Computed values

transition-state theory on rev-vdW-DF2//r2SCAN+rVV10 predicts that Mo(CO)6 adsorbed on a full inhibitor layer of CF3COOH (bound by CF3COOH → C2O2F3* + ½ H2; 5.6 per nm²), less one molecule per cell, on clean (100) surface of TiN (A = 1.78 nm² per cell) (remark: not checked against measurements; with estimated vibrations) has an Arrhenius activation energy Ea,des for desorption of the intact molecule, T = 250 °C of 0.43 eV, a decadic logarithm of the molecular desorption rate constant in s⁻¹ at 150 °C of 11.2, a decadic logarithm of the molecular desorption rate constant in s⁻¹ at 250 °C of 12.2 and a decadic logarithm of the molecular desorption rate constant in s⁻¹ at 350 °C of 12.9.
transition-state theory on optB88-vdW//r2SCAN+rVV10 gives tricarbonyl(trimethylenemethane)ruthenium adsorbed on a full inhibitor layer of benzoic acid (bound by PhCOOH → C7H5O2* + ½ H2; 1.9 per nm²), less one molecule per cell, on clean Ru(0001) (A = 1.57 nm² per cell) (remark: not checked against measurements; with estimated vibrations) an Arrhenius activation energy Ea,des for desorption of the intact molecule, T = 250 °C of 3.23 eV, a decadic logarithm of the molecular desorption rate constant in s⁻¹ at 150 °C of -20.3, a decadic logarithm of the molecular desorption rate constant in s⁻¹ at 250 °C of -12.9 and a decadic logarithm of the molecular desorption rate constant in s⁻¹ at 350 °C of -7.9.
transition-state theory on optB88-vdW//r2SCAN+rVV10 predicts that bis(ethylcyclopentadienyl)ruthenium adsorbed on a full inhibitor layer of (tert-butyl)(dimethylamino)dimethylsilane (bound by SiMe2(tBu)(NMe2) + H* → SiC6H15* + C2H7N; 2.1 per nm²) on amorphous SiO2 with 4.1 OH per nm² (1.45 nm² cell) (remark: not checked against measurements; one patch of a glass that a learned potential made; the slab has a lower form; with estimated vibrations) has an Arrhenius activation energy Ea,des for desorption of the intact molecule, T = 250 °C of 1.02 eV, a decadic logarithm of the molecular desorption rate constant in s⁻¹ at 150 °C of 6.1, a decadic logarithm of the molecular desorption rate constant in s⁻¹ at 250 °C of 8.4 and a decadic logarithm of the molecular desorption rate constant in s⁻¹ at 350 °C of 10.0.
transition-state theory on HSE06-D3(BJ)//r2SCAN+rVV10 gives bis(ethylcyclopentadienyl)ruthenium adsorbed on bare a-HfO2 (A = 1.19 nm² per cell) (remark: not checked against measurements; crowded by its periodic images; one patch of a glass that a learned potential made) an Arrhenius activation energy Ea,des for desorption of the intact molecule, T = 250 °C of 1.57 eV, a decadic logarithm of the molecular desorption rate constant in s⁻¹ at 150 °C of -1.1, a decadic logarithm of the molecular desorption rate constant in s⁻¹ at 250 °C of 2.4, a decadic logarithm of the molecular desorption rate constant in s⁻¹ at 350 °C of 4.9 and a decadic logarithm of the molecular desorption rate constant in s⁻¹ at 450 °C of 6.6.
transition-state theory on optB88-vdW//r2SCAN+rVV10 gives tetrakis(dimethylamido)hafnium adsorbed on a full inhibitor layer of FC6H4NH2 (bound by FC6H4NH2 → C6H5NF* + ½ H2; 2.7 per nm²), less one molecule per cell, on clean W(110) (A = 1.48 nm² per cell) (remark: not checked against measurements; with estimated vibrations) an Arrhenius activation energy Ea,des for desorption of the intact molecule, T = 250 °C of 1.27 eV, a decadic logarithm of the molecular desorption rate constant in s⁻¹ at 150 °C of 8.5 and a decadic logarithm of the molecular desorption rate constant in s⁻¹ at 250 °C of 11.4.
transition-state theory on r2SCAN+rVV10 predicts that HfCl4 adsorbed on a full inhibitor layer of aniline (bound by aniline → C6H6N* + H*; 2.7 per nm²), less one molecule per cell, on bare a-Al2O3 (A = 1.11 nm² per cell) (remark: not checked against measurements; one patch of a glass that a learned potential made; with estimated vibrations) has an Arrhenius activation energy Ea,des for desorption of the intact molecule, T = 250 °C of 1.75 eV, a log10 of the pre-exponential factor for molecular desorption in s⁻¹ at 250 °C of 18.0, a decadic logarithm of the molecular desorption rate constant in s⁻¹ at 150 °C of -2.8, a decadic logarithm of the molecular desorption rate constant in s⁻¹ at 250 °C of 1.2 and a decadic logarithm of the molecular desorption rate constant in s⁻¹ at 350 °C of 3.9.
transition-state theory on optB88-vdW//r2SCAN+rVV10 predicts that HfCl4 adsorbed on a full inhibitor layer of FC6H4NH2 (bound by FC6H4NH2 → C6H5NF* + ½ H2; 5.4 per nm²), less one molecule per cell, on clean Cu(111) (A = 1.48 nm² per cell) (remark: not checked against measurements; with estimated vibrations) has an Arrhenius activation energy Ea,des for desorption of the intact molecule, T = 250 °C of 0.48 eV, a decadic logarithm of the molecular desorption rate constant in s⁻¹ at 150 °C of 11.1, a decadic logarithm of the molecular desorption rate constant in s⁻¹ at 250 °C of 12.2 and a decadic logarithm of the molecular desorption rate constant in s⁻¹ at 350 °C of 13.0.
transition-state theory on optB88-vdW//r2SCAN+rVV10 predicts that tetraisopropoxohafnium adsorbed on clean Co(0001) (A = 1.47 nm² per cell) (remark: not checked against measurements) has an Arrhenius activation energy Ea,des for desorption of the intact molecule, T = 250 °C of 2.20 eV, a decadic logarithm of the molecular desorption rate constant in s⁻¹ at 150 °C of -4.5, a decadic logarithm of the molecular desorption rate constant in s⁻¹ at 250 °C of 0.5, a decadic logarithm of the molecular desorption rate constant in s⁻¹ at 350 °C of 3.9 and a decadic logarithm of the molecular desorption rate constant in s⁻¹ at 450 °C of 6.3.